SiIOC(CH3)(CHC(CH3)(O)) adsorbed on Ru/Si-terminated CsCl-type RuSi(110) by optB88-vdW//rev-vdW-DF2 (remark: the same calculation in rev-vdW-DF2 missed its lab check) => formation energy (against CH4(g), H2O(g), SiH4(g), HI(g) and H2(g)) 2.34 eV
interstitial H near the SiO₂/Si(110) interface, 5.2 Å into the amorphous SiO2 from interface 2, bonded to 1 O at charge +1, bonded to 1 Si at charge -1, Fermi level at the VBM of Si, against H2 molecules by HISS (remark: one site in one model; a lower state of another sort isn't counted; not checked against measurements) => formation energy (charge 0) 2.41 eV
Cl on O's site in amorphous InGaZnO4, at an O site originally bonded to Ga at 1.83 Å, Zn at 1.93 Å, Zn at 1.96 Å, Fermi level at the conduction band minimum, against ½Cl2 and ½O2 by HISS (remark: a learned potential made the glass; not checked against measurements; one site in one model; includes a lasting rearrangement of the glass) => formation energy (charge -1) 3.17 eV
F_O in amorphous Ga-Zn oxide (Ga:Zn = 1:1), O site, originally CN = 3 with r(O–Ga) = 1.83, 1.88 Å and r(O–Zn) = 1.99 Å, EC − EF = 0, w.r.t. ½F₂ and ½O₂ by DFT (r2SCAN) (remark: a learned potential made the glass; not checked against measurements; one site in one model; includes a lasting rearrangement of the glass) => formation energy (charge -1) 0.22 eV
CH₃NCC(CH₂)O adsorbed at the Ni-terminated (100) face of δ-Ni₂Si, with axes b < a < c by RPBE//rev-vdW-DF2 (remark: the same calculation in rev-vdW-DF2 missed its lab check) => formation energy (against CH4(g), H2O(g), NH3(g) and H2(g)) 6.82 eV
CNH₂ adsorbed on the Rh (111) facet by rev-vdW-DF2 (remark: this method missed its lab check) => formation energy (against CH4(g), NH3(g) and H2(g)) 0.58 eV
SiCH₃(ads) on NiSi₂(111) with Si termination by RPBE//rev-vdW-DF2 (remark: the same calculation in rev-vdW-DF2 missed its lab check) => formation energy (against CH4(g), SiH4(g) and H2(g)) 0.49 eV
Al(iPr-amd)I adsorbed on Al/Co-terminated CoAl(110), iPr-amd: N,N'-diisopropylacetamidinate by optB88-vdW//rev-vdW-DF2 (remark: the same calculation in rev-vdW-DF2 missed its lab check; a bond is so stretched that an adsorbate may be little more than its pieces; some starts fell apart, so it may be short-lived) => formation energy (against Al(s), CH4(g), NH3(g), HI(g) and H2(g)) 1.23 eV
a-Al₂O₃/a-InGaZnO₄ interface with a nearby oxygen vacancy, with the Fermi level at the a-InGaZnO₄ VBM and O₂ molecules as reference state, 5.1 Å into a-InGaZnO₄ from interface 2, bonds to 2 indium and 2 zinc by DFT (r2SCAN) (remark: one site in one model; not converged with the cell's size; not checked against measurements) => formation energy (charge +1) 2.21 eV, formation energy (charge 0) 3.35 eV
holes self-trapped as a peroxide in the +2 charge state in amorphous indium gallium oxide (In:Ga atomic ratio 1:2), on atoms within a few Å of an O site at the top of the valence band, originally bonded to Ga at 1.81 Å, Ga at 1.86 Å, Fermi level at the conduction band minimum, against the perfect film by DD-PBE0 (remark: a learned potential made the glass; not checked against measurements, and a related check on crystals missed; one site in one model) => formation energy (charge +2) 4.59 eV
PH₂ adsorbed on the Ir (111) facet by RPBE//rev-vdW-DF2 (remark: the same calculation in rev-vdW-DF2 missed its lab check) => formation energy (against PH3(g) and H2(g)) -1.59 eV
chlorine substituting for oxygen in amorphous indium gallium zinc oxide (In:Ga:Zn = 1:3:6), O site with Ga, Zn and In neighbors at 1.83, 2.04 and 2.13 Å in the pristine host, Fermi level at the CBM, relative to ½Cl₂ and ½O₂ by DFT (r2SCAN) (remark: a learned potential made the glass; not checked against measurements; one site in one model; in a larger cell the conduction band may take its electrons) => formation energy (charge -1) 2.43 eV